DFT results

At the DFT (PBEsol) level, the band of the O-H stretch of hydrogen-bonded OH bonded to Si (the higher in wavenumber of 2 such; one mode per cell) at the reacting site before the step O-H* + O-Hf(OH)3* → (O)2Hf(OH)2* + H2O (earlier: HfCl4 binds at O-H and loses Cl as HCl, then H2O replaces the grafted group's Cl with OH, releasing HCl (three times)) on amorphous SiO<sub>2</sub> with 4.1 OH/nm² (lateral cell size 1.5 nm²) (remark: not checked against measurements; one small patch, and a learned potential made the glass) shows an IR band intensity per simulation cell (electric field along the surface normal) of 42 km/mol.